PBEsol gives the Σ5 (310)[001] symmetric tilt grain boundary in L1_2-type Al3Sc doped with interstitial carbon (number of solute atoms per unit GB area = 0.95 nm⁻²) (remark: not checked against measurements) a segregation energy from the same sort of site in bulk Al3Sc (negative if bound) (most stable site) of -0.82 eV.